formula, system, theory, remark, log10 of the per-bond transition state theory rate in s⁻¹ at 80 °C in 1 M etchant
the aqueous oxidation of the Si-Ge bond of SiH2(OH)-Ge(GeH3)3 (a cluster model of SiGe) by peracetic acid, "3 further explicit waters, etchant at 1 mol/L, multistep oxidation", ωB97M-V/C-PCM//B3LYP-D4, this method missed its lab check; the change with temperature is unreliable; ωB97M-V's barriers for Ge and SiGe are far above those from measured etch rates, -2.4